{"formula": "C16H4Cl4N4", "sg": "P-1", "case": "+1% biaxial (010) strain at constant perpendicular cell length", "xc": "r2SCAN+D3(BJ)", "nearest-neighbor distance averaged over all atoms [Å]": 1.319, "shortest H–neighbor distance in the first coordination shell [Å]": 1.081, "distance from H to its farthest first-shell neighbor [Å]": 1.083}
{"formula": "C2Cl4N3P", "sg": "Cmcm", "case": "under biaxial strain of +0.5% in the (001) plane", "xc": "r2SCAN+D3(BJ)", "m_h* (harmonic average over directions) [m0]": 1.897, "ΔE vs. the undeformed cell [meV per atom]": 0.090, "mean in-plane stress σ_∥ (positive = tensile) [GPa]": 0.147}